formula & space group & system & theory & remark & result \\
\hline
Cu2 P1 Se3 & Imm2 & - & Meep, on r2SCAN & - & polarization contrast ratio of the wire grid at a wavelength of 365 nm 25.6 dB; transmittance of the wire-grid polarizer at 365 nm 66 % \\
Br14 K6 Mn3 & P3 & - & r2SCAN+rVV10 & - & bulk modulus 12 GPa \\
La1 Nb3 O9 & C2/m & - & DFT-HSE06 & without LO-TO splitting & highest-frequency Γ mode without LO–TO splitting 971 cm-1 \\
Ag1 Ba6 Cu1 & P$\bar{3}$1c & - & DFT-r2SCAN & - & density 3.83 g/cm^3; cohesion energy 2.40 eV/atom; DOS at E$_{F}$ 0.97 per eV per atom \\
Ca1 Cr1 La1 O6 Ti1 & Cm & - & r2SCAN, with HSE06's ε∞ & - & ω$_{max}$(Γ) with LO–TO splitting 777 cm-1; zero-frequency birefringence 1.267 \\
GaMo4Se4S4 & F-43m & (100) surface & DFT-r2SCAN & - & ionization potential 5.34 eV \\
Mn1 O3 Zr1 & R$\bar{3}$ & temperature: 300 & Boltzmann equation in r2SCAN+U & without scattering by spins & isotropically averaged lattice contribution to the thermal conductivity at 300 K (DFT+U, r2SCAN functional) 6.50 W/(m·K); r2SCAN+U BTE phonon thermal conductivity κ$_{ph}$ in the direction of poorest heat conduction at 300 K 5.83 W/(m·K); κ$_{lat}$ anisotropy ratio (max/min) at 300 K from BTE calculations using r2SCAN with a Hubbard U correction 1.17 \\
Ba3 Sn2 & P4$_{3}$2$_{1}$2 & - & DFT-r2SCAN & - & κ$_{L}$ along a at 300 K (BTE, r2SCAN) 0.72 W/(m·K); lattice thermal cond. κ$_{latt}$ ∥ b (T = 300 K, r2SCAN, Boltzmann eq.) 0.72 W/(m·K); c-axis κ$_{lat}$ at 300 K from first-principles Boltzmann transport (r²SCAN) 0.71 W/(m·K); r2SCAN BTE mean free path Λ$_{50}$ at 50% thermal conductivity accumulation at 300 K 17.9 nm; isotope-pure κ$_{ph}$ at T = 300 K, averaged over directions (BTE, r2SCAN) 0.72 W/(m·K); Γ$_{4ph}$/Γ$_{total}$ of heat-carrying phonons at 300 K (r2SCAN, BTE) 7.1 % \\
Cs1 Se4 Sm1 & P4/nbm & - & r2SCAN+rVV10 & - & density 5.54 g/cm^3; energy relative to competing phases -13 meV per atom \\
Ti3Mo2Si3 & Amm2 & - & DFT-r2SCAN & - & density 5.91 g/cm^3; energy relative to competing phases 93 meV per atom; cohesion energy 5.54 eV/atom; DOS at E$_{F}$ 0.59 per eV per atom \\
C4 Nb4 Ta1 & C2/m & - & DFT-r2SCAN & - & elastic shear modulus 165 GPa; Young's modulus 407 GPa \\
Ge2TeSe & Pm & - & HSEsol & - & high-frequency dielectric constant 25.49; frequency of the lowest Γ-point optical mode 65 cm-1; ω$_{max}$(Γ) with LO–TO splitting 198 cm-1 \\
chalcopyrite BeGeP$_{2}$ & - & - & DFT-HSE06 & - & calculated smallest direct gap 1.93 eV \\
Ta3Te4Se2 & C2/m & - & r2SCAN+rVV10, at 300 K with vibrations & - & phonon-corrected volume V at 300 K from the r2SCAN meta-GGA 25.77 Å³/atom \\
Ag1 In1 Te4 Zn2 & I$\bar{4}$2m & - & Boltzmann equation in r2SCAN & - & relative coherence contribution to the lattice thermal conductivity at 300 K (BTE, r2SCAN) 2.00 %; max/min LTC anisotropy at 300 K (DFT-r2SCAN + BTE) 1.06; minimum principal component of κ$_{ph}$(300 K) from the BTE at the r²SCAN level 3.62 W/(m·K); average frequency-normalised phonon linewidth at 300 K (Boltzmann transport, r2SCAN) 1.70 %; mean κ$_{lat}$ at T = 300 K obtained by solving the phonon Boltzmann equation with r2SCAN force constants 3.77 W/(m·K) \\
S1 Se2 Zn3(0 1 0) surface & Cc & - & DFT-r2SCAN & - & surface energy γ 0.45 J m-2 \\
As1 In1 Te1 Zn1(1 1 2) surface & Pmm2 & - & DFT-r2SCAN & - & surface energy γ 0.44 J m-2 \\
Ag3SnTe3 & R-3 & - & DFT-HSE06 & - & ΔH$_{f}$ -0.16 eV/atom \\
PbFCl-type ZrOS & - & - & DFT-r2SCAN & - & electron-phonon coupling strength calculated with r2SCAN for 0.05 added electrons per atom 0.276; logarithmic average phonon frequency ω$_{log}$ at a doping of 0.05 electrons per atom in r2SCAN 24.3 meV; r2SCAN superconducting transition temperature from anisotropic theory with 0.05 added electrons per atom 0.4 K; T$_{c}$ at 0.05 e/atom electron doping (r2SCAN) 0.0 K \\
olivine-type CaMgGeO$_{4}$ & - & - & DFT-r2SCAN & - & ΔH$_{f}$ -2.69 eV/atom \\
Ca1 Hf3 N4(0001) surface & P6$_{3}$/mmc & - & DFT-r2SCAN & - & surface energy γ 1.60 J m-2 \\
I-Cu2MoS4 & I-42m & - & r2SCAN+rVV10 & - & bulk modulus 33 GPa \\
Cd2 K3 O6 Sb1 & C2/m & temperature: 300, bands: hse06, carriers: electrons, doping: 19 & strained cells' levels (r2SCAN, without spin-orbit coupling) & - & conduction-band deformation potential 4.5 eV \\
Bi2 O1 Sc4 & I4/mmm & - & r2SCAN, from the optical spectrum & - & Drude plasma frequency 2.42 eV \\